We ran r²SCAN on PbSiS4 [I-4] and found that its hole mass (harmonic mean over directions) is 0.760 m_e.

We ran HSE06 on MoPt3Al2 [P4/mmm] and found that its elastic constant C33 is 329.1 GPa, its elastic constant C44 is 101.0 GPa, its Poisson's ratio (Hill average) is 0.321, its longitudinal speed of sound in a polycrystal is 5.117 km/s, its transverse speed of sound in a polycrystal is 2.629 km/s and its elastic Debye temperature is 359.9 K.

When MgHfIrRh [F-43m] is calculated with GGA-PBEsol, the phonon-limited resistivity at 300 K is 9.8 μΩ cm.

We ran LDA on zinc silicate (Zn2SiO4) [I-42m] and found that its mean electron mass is 0.35 m_e.

When Cu2CdSiSTe2Se [Cm] is calculated with r2SCAN+SOC, the calculated smallest direct gap is 0.589 eV.

We ran rVV10 on V2CP2 [C2/m] and found that its lattice constant a is 5.274 Å, its lattice constant b is 3.045 Å, its lattice constant c is 7.623 Å, its density is 4.899 g/cm³, its mean distance to the nearest neighbour is 2.227 Å and its β of the conventional cell is 103.2 °.

When ordered Cu2ZnSiSe3.5S0.5 [Pm] is calculated with r2SCAN+rVV10+SOC, the hole mass (harmonic mean over directions) is 0.455 m_e.

We ran GGA-PBEsol on ordered FrRbAg2Te1.5Se0.5 [Cm] and found that its transverse speed of sound in a polycrystal is 1.582 km/s and its elastic Debye temperature is 161.7 K.